{"compound": "FeIn2Se3S", "space_group": "P21/c", "method": "r2SCAN+rVV10", "magnetic moment [μB/atom]": 0.0}
{"compound": "FeBiSiO5", "space_group": "Cc", "method": "r2SCANh", "theoretical smallest direct gap [eV]": 2.97, "mass density [g cm⁻³]": 6.53, "energy relative to the most stable decomposition products [meV/atom]": 57}
{"compound": "IrPt2CoTe6", "space_group": "P-3m1", "method": "r2SCAN+rVV10", "cell volume per atom [Å³/atom]": 23}
{"compound": "AlCd2AsS2", "space_group": "R3m", "method": "HSE06", "bulk modulus calculated with the HSE06 hybrid functional [GPa]": 64, "elastic shear modulus μ at the HSE06 level [GPa]": 25, "Young's modulus E from the HSE06 hybrid functional [GPa]": 67}